Calculated properties

Within PW91+SOC, rock salt NZr (Fm-3m) is found to have a density of states N(E) averaged over approximately EF ± 0.2 eV of 0.336 states/eV per atom and an average electron speed at the Fermi level of 10.04 10⁵ m/s.
Within DFT-PBE, B2 AuLu (Pm-3m) ((111) in-plane biaxial strain of -2%) is found to have a density of states N(E) averaged over approximately EF ± 0.2 eV of 0.487 states/eV per atom, an average electron speed at the Fermi level of 7.205 10⁵ m/s, a strain-induced change in total energy of 8.306 meV atom⁻¹ and an avg. in-plane stress (+ = tension) of -3.086 GPa.
SnGe (Pmma) (-1.6% uniaxial strain along [100]) was studied in DFT-PBEsol (remark: doubtful), where its density of states N(E) averaged over approximately EF ± 0.2 eV equals 0.101 states/eV per atom.
Within rev-vdW-DF2, cubic perovskite BaMoO3 ((110) in-plane biaxial strain of +2%) (remark: doubtful: the k-mesh, or the interpolation on it, may be too coarse) is found to have a density of states N(E) averaged over approximately EF ± 0.2 eV of 0.413 states/eV per atom.
Mo3NSc (Pm-3m) (1.5 GPa) was studied in DFT-PBE, where its density of states N(E) averaged over approximately EF ± 0.2 eV equals 0.988 states/eV per atom.
Br2InP2V (P-6m2) (under uniaxial strain of -2% in the [1-100] direction) was studied in PBE+D3(BJ), where its density of states N(E) averaged over approximately EF ± 0.2 eV equals 0.575 states/eV per atom, its strain-induced change in total energy equals 1.558 meV atom⁻¹ and its longitudinal stress in uniaxial tension (+) or compression (−) equals -1.060 GPa.
AuIn3Pd4 (P-6m2) (fixed AuAg4In3 cell) was studied in optB88-vdW (remark: doubtful), where its density of states N(E) averaged over approximately EF ± 0.2 eV equals 0.678 states/eV per atom.
Within DFT (r2SCAN), Pb4Sn3Ge (P-43m) is found to have a density of states N(E) averaged over approximately EF ± 0.2 eV of 0.166 states/eV per atom.
Ge2Si4W3 (Cm) ((100) in-plane biaxial strain of +2.25%) was studied in DFT (r2SCAN) (remark: doubtful), where its density of states N(E) averaged over approximately EF ± 0.2 eV equals 0.108 states/eV per atom.
C3Nb3Y (P-6m2) (biaxially strained by +3% in the (0001) plane, cell otherwise fixed) was studied in WC, where its density of states N(E) averaged over approximately EF ± 0.2 eV equals 1.066 states/eV per atom.
PW (P-6m2) was studied in revPBE, where its density of states N(E) averaged over approximately EF ± 0.2 eV equals 0.380 states/eV per atom and its average electron speed at the Fermi level equals 6.837 10⁵ m/s.
CaCu5-type LaNi5 (P6/mmm) (at 16 GPa) was studied in DFT (LDA), where its density of states N(E) averaged over approximately EF ± 0.2 eV equals 1.089 states/eV per atom and its maximum spin magnetic moment on a single atom equals 0.000 μ_B.
Within vdW-DF2, Lu (P63/mmc) (at 2 GPa) is found to have a density of states N(E) averaged over approximately EF ± 0.2 eV of 1.726 states/eV per atom.
Within DFT-PBE, L10 PdZn (P4/mmm) (+1.6% uniaxial strain along [001]) is found to have a density of states N(E) averaged over approximately EF ± 0.2 eV of 0.216 states/eV per atom and an average electron speed at the Fermi level of 11.66 10⁵ m/s.
GeMoSi3Ta (P4mm) was studied in DFT-PBEsol, where its density of states N(E) averaged over approximately EF ± 0.2 eV equals 0.236 states/eV per atom.
NSr2 (R-3m) was studied in r2SCAN+D3(BJ), where its density of states N(E) averaged over approximately EF ± 0.2 eV equals 0.291 states/eV per atom and its average electron speed at the Fermi level equals 5.114 10⁵ m/s.